At the r²SCAN-D4//PBE0-D3(BJ) level, gaseous RhCl(CO)2 (10 Pa in 100 Pa of N2) (remark: not checked against measurements) shows a common logarithm of the equilibrium monomer content at 100 °C, as a fraction of formula units of -9.9, a common logarithm of the equilibrium monomer content at 200 °C, as a fraction of formula units of -6.3, a common logarithm of the equilibrium monomer content at 300 °C, as a fraction of formula units of -3.9 and a common logarithm of the equilibrium monomer content at 400 °C, as a fraction of formula units of -2.3.